First-principles data

With SCAN, we obtain for Ba2HfZrO6 (space group P4/mmm) (remark: doubtful) a hole mass (harmonic mean over directions) of 1.266 m_e. Calculations on rutile (TiO₂) (P = 5 GPa) with DFT (PBE) yield a computed band gap of 1.84 eV. Measurements on TiO2 (rutile, P42/mnm) at ambient pressure find a band gap of 3.0 eV (bulk). Calculations on cubic Rb₃Bi (space group Fm-3m, no. 225) (under uniaxial strain of +1.5% in the [111] direction) with HSEsol yield a computed band gap of 0.45 eV. Calculations on half-Heusler VRuSb with DFT (PBE) yield a bulk modulus of 163 GPa. Calculations on Ti₂SnO₆ (space group C222, no. 21) with DFT (PBE) (remark: without LO-TO splitting) yield a top optical phonon of 937 cm⁻¹. With HSE06@PBE, we obtain for HfSiO₄ (space group F-43m, no. 216) a computed band gap of 6.36 eV. When HfSiO4 (amorphous) is measured, the band gap is 6.0 eV. Calculations on cubic spinel ZnIn₂O₄ with DFT (PBEsol) yield a lowest optical phonon at the zone centre (negative if imaginary) of 75.97 cm⁻¹ and a birefringence (extraordinary less ordinary index) of 0.000. Calculations on Pt₃Zn₂Al (space group P4/mmm, no. 123) with DFT (PBE) yield a density of 14.10 g/cm³, a mean distance to the nearest neighbour of 2.660 Å, a lattice constant a of 2.859 Å, a lattice constant c of 10.71 Å and a mean distance from the Pt site to its first shell of neighbours of 2.828 Å. Calculations on ordered Sn₀.₅Si₀.₅C (space group P3m1, no. 156) (fixed PbSiC₂ cell) with DFT (PBE) yield a hole mass (harmonic mean over directions) of 0.387 m_e. With MACE-MPA-0 (machine-learned potential), we obtain for GdYSi₄ (space group I-4m2, no. 119) a bulk modulus of 89 GPa. With DFT (PBEsol), we obtain for TiTaNbN₃ (space group Imm2, no. 44) a density of states within about 0.2 eV of the Fermi level of 0.425 states/eV per atom. Calculations on a sheet of HfSn3S8 with WC yield a hole mass (harmonic mean over directions) of 0.344 m_e.